DFT results

[r2SCAN] Ca2Co2SiC in Immm: reflectance (450 nm) = 49 %, reflectance (550 nm) = 42 %, reflectance (633 nm) = 42 %, reflectance (650 nm) = 43 %